Calculated properties

In$_2$BSb$_3$ (space group I-4m2, tetragonal)
functional: SevenNet-l3i5 (machine-learned potential)
polycrystalline shear modulus in the Voigt-Reuss-Hill approximation: 12.27 GPa
modulus of elasticity (Hill average): 33.82 GPa
elastic modulus C$_{11}$: 64.10 GPa
elastic modulus C$_{12}$: 30.29 GPa
elastic modulus C$_{13}$: 40.85 GPa
elastic modulus C$_{33}$: 66.36 GPa

Au$_2$CuPt$_2$Ba (space group Cccm, orthorhombic)
functional: PET-OMAD-S (machine-learned potential)
polycrystalline shear modulus in the Voigt-Reuss-Hill approximation: 43.23 GPa
modulus of elasticity (Hill average): 115.5 GPa
maximum phonon frequency at Γ (simulation cell): 206.2 cm^-1
mixing energy relative to BaPt$_2$Au$_3$ and BaPt$_2$Cu$_3$ in the P6/mmm structure: -9.073 meV/atom
Poisson's ratio from the Hill-averaged bulk and shear moduli: 0.336
longitudinal sound velocity v$_l$ (polycrystalline): 3.523 km/s

Li4Zn2SiGeS8 (space group C2)
functional: SevenNet-l3i5 (machine-learned potential)
polycrystalline shear modulus in the Voigt-Reuss-Hill approximation: 19.37 GPa
modulus of elasticity (Hill average): 50.36 GPa
maximum phonon frequency at Γ (simulation cell): 485.2 cm^-1
mixing energy relative to Li$_2$ZnSiS$_4$ and Li$_2$ZnGeS$_4$ in the I-4 structure: 0.630 meV/atom
Poisson's ratio from the Hill-averaged bulk and shear moduli: 0.300
longitudinal sound velocity v$_l$ (polycrystalline): 5.052 km/s

Ba2Al3GaSe8 (space group Pm)
functional: PET-MAD-S 1.6 (machine-learned potential)
polycrystalline shear modulus in the Voigt-Reuss-Hill approximation: 18.04 GPa
modulus of elasticity (Hill average): 45.15 GPa
maximum phonon frequency at Γ (simulation cell): 439.2 cm^-1
mixing energy relative to BaGa$_2$Se$_4$ and BaAl$_2$Se$_4$ in the Cccm structure: 0.660 meV/atom
Poisson's ratio from the Hill-averaged bulk and shear moduli: 0.251
longitudinal sound velocity v$_l$ (polycrystalline): 3.558 km/s

orthorhombic Zn4SSeTe2 (space group Amm2)
functional: SevenNet-l3i5 (machine-learned potential)
polycrystalline shear modulus in the Voigt-Reuss-Hill approximation: 20.49 GPa
modulus of elasticity (Hill average): 54.48 GPa
maximum phonon frequency at Γ (simulation cell): 252.2 cm^-1
Poisson's ratio from the Hill-averaged bulk and shear moduli: 0.329
longitudinal sound velocity v$_l$ (polycrystalline): 3.981 km/s
polycrystalline shear wave velocity: 2.008 km/s

YScSi3Ge3 (space group C2/m)
functional: PET-OMat-S (machine-learned potential)
polycrystalline shear modulus in the Voigt-Reuss-Hill approximation: 47.36 GPa
modulus of elasticity (Hill average): 118.4 GPa
maximum phonon frequency at Γ (simulation cell): 405.0 cm^-1
mixing energy relative to Y$_2$Si$_3$Ge$_3$ and Sc$_2$Si$_3$Ge$_3$ in the C2/m structure: 14.10 meV/atom
Poisson's ratio from the Hill-averaged bulk and shear moduli: 0.250
longitudinal sound velocity v$_l$ (polycrystalline): 5.456 km/s

MgGeN2 (space group P21/c)
functional: PET-OMat-S+D3(BJ) (machine-learned potential)
polycrystalline shear modulus in the Voigt-Reuss-Hill approximation: 68.04 GPa
modulus of elasticity (Hill average): 175.0 GPa
Poisson's ratio from the Hill-averaged bulk and shear moduli: 0.286
longitudinal sound velocity v$_l$ (polycrystalline): 7.373 km/s
polycrystalline shear wave velocity: 4.037 km/s
Debye temperature (elastic): 578.6 K

Li11MgNi4Ag2 (space group Cm)
functional: MACE-MPA-0 (machine-learned potential)
polycrystalline shear modulus in the Voigt-Reuss-Hill approximation: 12.45 GPa
modulus of elasticity (Hill average): 33.75 GPa
maximum phonon frequency at Γ (simulation cell): 416.0 cm^-1
mixing energy relative to Mg$_6$Ni$_2$Ag and Li$_6$Ni$_2$Ag in the P-3m1 structure: -3.290 meV/atom
Poisson's ratio from the Hill-averaged bulk and shear moduli: 0.355
longitudinal sound velocity v$_l$ (polycrystalline): 3.950 km/s

Sn2Ge6Se3Te5 (space group Pm)
functional: PET-MAD-S 1.6 (machine-learned potential)
polycrystalline shear modulus in the Voigt-Reuss-Hill approximation: 16.72 GPa
modulus of elasticity (Hill average): 41.62 GPa
Poisson's ratio from the Hill-averaged bulk and shear moduli: 0.245

Al$_6$NP$_3$As$_2$ (space group Pm, monoclinic)
functional: GFN1-xTB (tight binding)
polycrystalline shear modulus in the Voigt-Reuss-Hill approximation: 32.83 GPa
modulus of elasticity (Hill average): 85.15 GPa
maximum phonon frequency at Γ (simulation cell): 467.2 cm^-1
Poisson's ratio from the Hill-averaged bulk and shear moduli: 0.297
Vickers hardness (empirical model): 4.957 GPa
longitudinal sound velocity v$_l$ (polycrystalline): 6.235 km/s

W$_3$MoNb$_4$B$_4$ (space group Cm, monoclinic)
functional: PET-MAD-S 1.6 (machine-learned potential)
polycrystalline shear modulus in the Voigt-Reuss-Hill approximation: 157.4 GPa
modulus of elasticity (Hill average): 385.4 GPa
maximum phonon frequency at Γ (simulation cell): 599.8 cm^-1
mixing energy relative to NbMoB and NbWB in the Cmcm structure: -0.965 meV/atom
Poisson's ratio from the Hill-averaged bulk and shear moduli: 0.224
longitudinal sound velocity v$_l$ (polycrystalline): 6.232 km/s

Ca3Pd2Ag7 (space group R-3m)
functional: PET-OMat-S (machine-learned potential)
polycrystalline shear modulus in the Voigt-Reuss-Hill approximation: 21.53 GPa
modulus of elasticity (Hill average): 58.25 GPa
elastic modulus C$_{11}$: 97.12 GPa
elastic modulus C$_{12}$: 53.62 GPa
elastic modulus C$_{13}$: 46.29 GPa
elastic modulus C$_{33}$: 108.1 GPa